Calculated properties

hexagonal Au6Ca2Sn3 (P-62m) | DFT (r2SCAN) | states at the Fermi level per eV per atom of its element (Ca 3d) 0.30 | states at the Fermi level per eV per atom of its element (Au 5d) 0.093 | states at the Fermi level per eV per atom of its element (Sn 5s) 0.051 | states at the Fermi level per eV per atom of its element (Sn 5p) 0.49
orthorhombic In2Pd2RhSnY3 (Amm2) | DFT (r2SCAN) | states at the Fermi level per eV per atom of its element (Y 4d) 0.91 | states at the Fermi level per eV per atom of its element (Rh 4d) 0.64 | states at the Fermi level per eV per atom of its element (Pd 4d) 0.14 | states at the Fermi level per eV per atom of its element (In 5s) 0.020 | states at the Fermi level per eV per atom of its element (In 5p) 0.79 | states at the Fermi level per eV per atom of its element (Sn 5s) 0.023